Q: What does r²SCAN give for Ruᵢ in β-MoSi₂?
A: The nearest-neighbour Ru–Si distance, charge state -2 is 2.13 Å.

Task: estimate the HSE06 result for Ru_C in 3C-SiC.
Answer: nearest-neighbour Ru–Si distance, charge state +2 2.20 Å, displacement of Ru from the lattice site in charge state +2 0.93 Å, nearest-neighbour Ru–Si distance, charge state +1 2.15 Å, displacement of Ru from the lattice site in charge state +1 0.99 Å, nearest-neighbour Ru–Si distance, charge state 0 2.16 Å and displacement of Ru from the lattice site in charge state 0 0.00 Å